Computed values

Calculations on MoCl5 adsorbed on a full inhibitor layer of acetic acid (bound by AcOH + OH* → C2H3O2* + H2O; 0.7 per nm²) on methylated amorphous SiO2 with 2.8 Si-CH3/nm² and 1.4 OH/nm² (model of SiOCH) (1.45 nm² supercell) with rev-vdW-DF2//r2SCAN+rVV10 (remark: not checked against measurements; one patch of a glass that a learned potential made; the slab may have a lower form) yield a molecular adsorption energy (negative if bound) of -0.45 eV.

Calculations on the gas-phase reaction InF3(NH3) → InF3 + NH3 with a collision-limit estimate on PBE0-D3(BJ) (remark: not checked against measurements) yield a common logarithm of an upper bound on the high-pressure-limit rate constant in s⁻¹ at 200 °C of 1.8, a common logarithm of an upper bound on the high-pressure-limit rate constant in s⁻¹ at 300 °C of 4.4 and a common logarithm of an upper bound on the high-pressure-limit rate constant in s⁻¹ at 400 °C of 6.3.